Simulation summary

Ga₃AlN₄ [Amm2] by GW (G0W0@PBE) => calculated energy band gap 3.37 eV; vs measured: Al0.25Ga0.75N (alloy): optical gap 4.2 eV (film, nanostructure, 10 K, approximate absorption edge, waveguide layer in GaN quantum dot heterostructure, photoluminescence excitation)
CsCuO₂ [Cmcm], +1.5% biaxial strain in (001), no Poisson relaxation by PET-MAD-S 1.6 (machine-learned potential) => strain energy per atom 2.169 meV atom⁻¹, avg. in-plane stress (+ = tension) 1.041 GPa